Calculated properties

crystal; space group; system; functional; result
Ag-Cu compound Ag₅Cu₃; No. 8; neutral V_Ag (site 2 of 4), 32-atom cell; r2SCAN+rVV10; density of states within about 0.4 eV of the Fermi level 0.272 states/eV per atom
yttrium zirconium arsenide (YZrAs); No. 129; -; vdW-DF-cx; density of states within about 0.2 eV of the Fermi level 0.929 states/eV per atom
Ta-Fe-Rh-Zn compound TaFeRhZn; No. 216; Sn_Ta, 1 in 8; PET-MAD-S 1.6 (machine-learned potential); substitution energy 1.24 eV
NbSi₁₅N₁₆O₈; No. 1; -; HSE06; "lattice constant a 7.345 Å; lattice constant b 7.422 Å; lattice constant c 9.011 Å"
lanthanum niobium oxide (LaNbO₄); No. 36; (010) facet, 14.6 Å film; HSE06; electron affinity 2.67 eV
LiAg₃Pb₄Te₄F₄; No. 121; -; PBEsol; energy of mixing from AgPbTeF and LiPbTeF in the P4/nmm structure -3.720 meV/atom
Zr3TaC2N2; R-3m; (11-20) surface, 8.0 Å film; SG4; computed band gap 0.00 eV
In4AsSb3; P-1; neutral Sb-on-As antisite, 32-atom cell; r²SCAN; density of states within about 0.4 eV of the Fermi level 0.529 states/eV per atom
hafnium germanide (Hf₂Ge); No. 140; Ni_Ge, 1 in 8; r²SCAN; "lattice constant a 6.583 Å; lattice constant c 5.282 Å; mean distance from the doped site to its 10 nearest neighbours 2.740 Å; change in volume per atom -0.593 %"
Sc-Pd-Ag compound Sc₂PdAg; No. 123; neutral V_Ag, 32-atom cell; PBEsol; density of states within about 0.4 eV of the Fermi level 0.887 states/eV per atom
yttrium gold germanide (Y₈AuGe₅); No. 82; neutral Au_Ge (site 1 of 2), 28-atom cell; r²SCAN; density of states within about 0.4 eV of the Fermi level 0.636 states/eV per atom
Sr-Mg-Ag compound SrMg₂Ag; No. 63; (001) facet, 4.2 Å film; r²SCAN; "mean distance to the nearest neighbour 2.898 Å; distance between the film's outermost nuclei 2.952 Å; shortest distance between two atoms 2.790 Å"